Computed values

Q: What does r²SCAN give for Sn3 Ti5 (0001) (space group P63/mcm, #193)?
A: The γ_surf is 1.51 J/m².

Q: What does r²SCAN give for Al1 Cu1 Se1 Te1 (110) (space group Cc, #9)?
A: The γ_surf is 0.42 J/m².

Q: What does r²SCAN+rVV10 give for Ba1 In4 Se7 (010) (space group Pc, #7)?
A: The γ_surf is 0.49 J/m².

Q: What does r²SCAN give for Mn3 Ta1 (10-12) (space group P3m1, #156)?
A: The γ_surf is 2.45 J/m².

Q: What does r²SCAN give for Cd1 Ga1 Sb1 Te1 (01-18) (space group R3m, #160)?
A: The γ_surf is 0.37 J/m².

Task: estimate the r²SCAN result for O4 S2 Sc4 Se1 (113) (space group Amm2, #38).
Answer: γ_surf 0.87 J/m²

Q: What does PBEsol give for the (101) surface of Zr5AlSn2 (space group I4/mcm)?
A: The γ_surf is 1.78 J/m².

Q: What does r²SCAN give for Cu3 Tb7 Te12 (0001) (space group P31m, #157) (remark: may be polar)?
A: The γ_surf is 0.41 J/m².

Task: estimate the r²SCAN result for antiperovskite Nd3InN (210).
Answer: γ_surf 1.26 J/m²

Task: estimate the r²SCAN+rVV10 result for Cd1 I4 Li2 (101) (space group Pnma, #62).
Answer: γ_surf 0.22 J/m²

Task: estimate the r²SCAN result for the (113) surface of BaAu2Sn2 (space group P4/nmm).
Answer: γ_surf 0.68 J/m²

Q: What does r²SCAN give for the (110) surface of PbVO3 (space group P4mm)?
A: The γ_surf is 0.74 J/m².